VAu3Cu2 in P4/mmm, on the lattice of VPd3Cu2 by PBEsol -> ρ$_{0}$ × λ (∥ c) 12.04 10⁻¹⁶ Ω m²
tetragonal Au1 Cu1 Ge2 Sr1 in No. 119 by r2SCAN -> ρ$_{0}$ × λ (∥ c) 10.76 10⁻¹⁶ Ω m²
rhombohedral Cu5 Ge1 in No. 155 by PBEsol -> ρ$_{0}$ × λ (∥ c) 11.65 10⁻¹⁶ Ω m²
rhombohedral La2 Li3 Ru1 in No. 166, same cell size and shape as La$_{2}$RuZn$_{3}$ by PBEsol -> ρ$_{0}$ × λ (∥ c) 18.02 10⁻¹⁶ Ω m²
trigonal Ca1 Cu2 Sc1 Si2 in No. 164, same cell size and shape as CaScCu$_{2}$Ga$_{2}$ by PBEsol -> ρ$_{0}$ × λ (∥ c) 54.11 10⁻¹⁶ Ω m²
hexagonal Ba2 Ge1 Sn1 Zn2 in No. 187 by PBEsol -> ρ$_{0}$ × λ (∥ c) 134.8 10⁻¹⁶ Ω m², Poisson's ratio (Voigt–Reuss–Hill average) 0.234, longitudinal wave speed c$_{L}$ in a polycrystal 3.719 km s⁻¹, isotropic aggregate V$_{S}$ 2.193 km s⁻¹, elastic Debye temperature θ$_{D}$ 236.5 K
CaRuCuSi2 in I-4m2 by r2SCAN -> ρ$_{0}$ × λ (∥ c) 19.04 10⁻¹⁶ Ω m²
trigonal Ni2 P2 Sc1 in No. 164 by r2SCAN -> ρ$_{0}$ × λ (∥ c) 11.70 10⁻¹⁶ Ω m²
tetragonal Ga1 Lu1 N1 Y2 in No. 123, same cell size and shape as Y$_{2}$ScGaN by PBEsol -> ρ$_{0}$ × λ (∥ c) 22.54 10⁻¹⁶ Ω m²
cubic niobium monoxide in No. 221, ε_[111] = +0.5%, uniaxial by PBEsol -> ρ$_{0}$ × λ (∥ c) 10.20 10⁻¹⁶ Ω m², strain energy 0.287 meV/atom, applied uniaxial stress (σ > 0 for tension) 1.497 GPa
hexagonal B1 Pt2 in No. 194 by r2SCAN -> ρ$_{0}$ × λ (∥ c) 9.836 10⁻¹⁶ Ω m²
trigonal IST in No. 164 by PBEsol -> ρ$_{0}$ × λ (∥ c) 18.00 10⁻¹⁶ Ω m²